Crystal  Symmetry  Case  Method  Result
AuPd3  No. 139  at a pressure of 8 GPa  r2SCAN  volume 14.9 Å³/atom
AlNi2Ti  No. 139  -  PBEsol+DMFT  largest lasting moment of a d shell in the paramagnet 0.127 μB; largest instantaneous moment of a d shell 1.605 μB; mass enhancement of the quasiparticles 1.294
Cd4Se3Te  No. 25  -  HSE06  calculated smallest direct gap 1.286 eV
AgF6Rb2Rh  No. 225  -  PBEsol  volume 16.1 Å³/atom
F6K2MgZn  No. 225  -  HSE06  energy of formation -3.07 eV/atom
BF4H3O  No. 2  at a pressure of 3 GPa  rVV10  lowest optical phonon at the zone centre (negative if imaginary) 95.50 cm⁻¹
skutterudite iridium triantimonide  -  -2.4% biaxial (111) strain at constant perpendicular cell length  PET-MAD-S 1.6 (machine-learned potential)  energy relative to the unstrained cell 22.21 meV/atom; mean in-plane stress, positive in tension -6.372 GPa
Eu2FeH6  No. 225  (001) biaxial strain, ε = -1%  PBEsol+SOC  net moment 1.55 μB/atom